According to PBEsol, cubic GaPdV<sub>6</sub> (Pm-3) has a magnetic moment per atom of 0.1 μB per atom.